First-principles data

With PBE, we obtain for tetragonal Ga4AsPSb2 in P-4m2, tetragonal (superlattice with 1/1 periodicity) (remark: doubtful) a polycrystalline shear modulus in the Voigt-Reuss-Hill approximation of 28.91 GPa, a VRH-averaged elastic modulus E of 73.61 GPa, a C11 of 86.04 GPa, a C12 of 38.54 GPa, a C13 of 37.13 GPa and a C33 of 88.72 GPa.

Calculations on trigonal Al2In2ScYN6 in P3m1, trigonal (superlattice with 1/1 periodicity) with SevenNet-0 (machine-learned potential) yield a polycrystalline shear modulus in the Voigt-Reuss-Hill approximation of 68.01 GPa, a VRH-averaged elastic modulus E of 181.4 GPa, a C11 of 276.0 GPa, a C12 of 148.5 GPa, a C13 of 111.1 GPa and a C33 of 347.6 GPa.

Calculations on rhombohedral NiCoSi2Ge2 in R3m, rhombohedral (superlattice with 4/4 periodicity) with MACE-MPA-0 (machine-learned potential) yield a polycrystalline shear modulus in the Voigt-Reuss-Hill approximation of 48.66 GPa, a VRH-averaged elastic modulus E of 131.6 GPa, a polycrystalline Poisson's ratio ν (Hill average) of 0.352, a longitudinal wave velocity of the polycrystalline aggregate of 5.876 km/s, a transverse elastic wave velocity in the polycrystal of 2.809 km/s and a Debye temperature from elastic constants of 387.3 K.

With MACE-MPA-0 (machine-learned potential), we obtain for trigonal NbTaCN in P3m1, trigonal (superlattice with 2/2 periodicity) a polycrystalline shear modulus in the Voigt-Reuss-Hill approximation of 113.7 GPa, a VRH-averaged elastic modulus E of 305.9 GPa, a maximum zone-centre phonon frequency ω_max of the modelled cell of 549.5 1/cm, a polycrystalline Poisson's ratio ν (Hill average) of 0.345, a longitudinal wave velocity of the polycrystalline aggregate of 6.601 km/s and a transverse elastic wave velocity in the polycrystal of 3.214 km/s.

Calculations on CsRbO2 in Pmmn (1 + 1 superlattice) with MACE-MPA-0+D3(BJ) (machine-learned potential) yield a polycrystalline shear modulus in the Voigt-Reuss-Hill approximation of 9.98 GPa, a VRH-averaged elastic modulus E of 26.29 GPa, a polycrystalline Poisson's ratio ν (Hill average) of 0.317, a longitudinal wave velocity of the polycrystalline aggregate of 3.009 km/s, a transverse elastic wave velocity in the polycrystal of 1.557 km/s and a Debye temperature from elastic constants of 176.9 K.

Calculations on Ag2AlInTe4 in I-4 (1 + 1 superlattice) with MACE-MPA-0 (machine-learned potential) yield a polycrystalline shear modulus in the Voigt-Reuss-Hill approximation of 12.81 GPa, a VRH-averaged elastic modulus E of 34.49 GPa, a maximum zone-centre phonon frequency ω_max of the modelled cell of 269.9 1/cm, a polycrystalline Poisson's ratio ν (Hill average) of 0.347, a longitudinal wave velocity of the polycrystalline aggregate of 3.178 km/s and a transverse elastic wave velocity in the polycrystal of 1.539 km/s.

Calculations on KGeSb in P63mc with LDA yield a polycrystalline shear modulus in the Voigt-Reuss-Hill approximation of 18.44 GPa, a VRH-averaged elastic modulus E of 46.04 GPa, a C11 of 60.27 GPa, a C12 of 18.65 GPa, a C13 of 18.41 GPa and a C33 of 45.57 GPa.

With SevenNet-l3i5 (machine-learned potential), we obtain for monoclinic Nb2ScLaO8 in Cm, monoclinic a polycrystalline shear modulus in the Voigt-Reuss-Hill approximation of 43.81 GPa, a VRH-averaged elastic modulus E of 111.0 GPa, a maximum zone-centre phonon frequency ω_max of the modelled cell of 883.5 1/cm, a polycrystalline Poisson's ratio ν (Hill average) of 0.267, a longitudinal wave velocity of the polycrystalline aggregate of 5.316 km/s and a transverse elastic wave velocity in the polycrystal of 2.997 km/s.

With MACE-MPA-0 (machine-learned potential), we obtain for Ba2TaSnO6 in Fm-3m (1 + 1 superlattice) a polycrystalline shear modulus in the Voigt-Reuss-Hill approximation of 62.07 GPa, a VRH-averaged elastic modulus E of 151.7 GPa, a polycrystalline Poisson's ratio ν (Hill average) of 0.222, a longitudinal wave velocity of the polycrystalline aggregate of 4.900 km/s, a transverse elastic wave velocity in the polycrystal of 2.928 km/s and a Debye temperature from elastic constants of 388.0 K.

With SevenNet-0 (machine-learned potential), we obtain for tetragonal Cu2AgNi in I4/mmm, tetragonal a polycrystalline shear modulus in the Voigt-Reuss-Hill approximation of 26.29 GPa, a VRH-averaged elastic modulus E of 73.86 GPa, a C11 of 152.0 GPa, a C12 of 126.1 GPa, a C13 of 118.1 GPa and a C33 of 141.1 GPa.

Calculations on tetragonal ordered Ba0.5Sr0.5Cl2 in P4/mmm, tetragonal (superlattice with 1/1 periodicity) with PBE yield a polycrystalline shear modulus in the Voigt-Reuss-Hill approximation of 12.11 GPa, a VRH-averaged elastic modulus E of 32.26 GPa, a polycrystalline Poisson's ratio ν (Hill average) of 0.332, a longitudinal wave velocity of the polycrystalline aggregate of 3.850 km/s, a transverse elastic wave velocity in the polycrystal of 1.931 km/s and a Debye temperature from elastic constants of 204.7 K.

Calculations on L10 NiPd in P4/mmm (1 + 1 superlattice) with MEAM (force field) yield a polycrystalline shear modulus in the Voigt-Reuss-Hill approximation of 66.09 GPa, a VRH-averaged elastic modulus E of 177.5 GPa, a polycrystalline Poisson's ratio ν (Hill average) of 0.343, a longitudinal wave velocity of the polycrystalline aggregate of 5.140 km/s, a transverse elastic wave velocity in the polycrystal of 2.515 km/s and a Debye temperature from elastic constants of 356.6 K.

With MACE-MPA-0 (machine-learned potential), we obtain for orthorhombic Al2GaIn3Sb3As3 in Pmm2, orthorhombic (superlattice with 1/1 periodicity) a polycrystalline shear modulus in the Voigt-Reuss-Hill approximation of 22.37 GPa, a VRH-averaged elastic modulus E of 58.44 GPa, a maximum zone-centre phonon frequency ω_max of the modelled cell of 303.5 1/cm, a polycrystalline Poisson's ratio ν (Hill average) of 0.306, an empirically estimated Vickers hardness of 3.378 GPa and a longitudinal wave velocity of the polycrystalline aggregate of 4.020 km/s.

Calculations on tetragonal LaAl2SbO6 in P4/mmm, tetragonal (superlattice with 1/1 periodicity) with PBEsol+D3(BJ) yield a polycrystalline shear modulus in the Voigt-Reuss-Hill approximation of 136.9 GPa, a VRH-averaged elastic modulus E of 339.2 GPa, a polycrystalline Poisson's ratio ν (Hill average) of 0.239, a longitudinal wave velocity of the polycrystalline aggregate of 7.763 km/s, a transverse elastic wave velocity in the polycrystal of 4.548 km/s and a Debye temperature from elastic constants of 690.0 K.

Calculations on ZrTaSi2 in Pmn21 with PET-MAD-S 1.6 (machine-learned potential) yield a polycrystalline shear modulus in the Voigt-Reuss-Hill approximation of 100.2 GPa, a VRH-averaged elastic modulus E of 250.3 GPa and a maximum zone-centre phonon frequency ω_max of the modelled cell of 441.2 1/cm.

With MACE-MPA-0 (machine-learned potential), we obtain for RuPtNi2Si4 in Pm a polycrystalline shear modulus in the Voigt-Reuss-Hill approximation of 73.60 GPa, a VRH-averaged elastic modulus E of 193.9 GPa, a maximum zone-centre phonon frequency ω_max of the modelled cell of 418.4 1/cm, a polycrystalline Poisson's ratio ν (Hill average) of 0.318, a longitudinal wave velocity of the polycrystalline aggregate of 5.827 km/s and a transverse elastic wave velocity in the polycrystal of 3.012 km/s.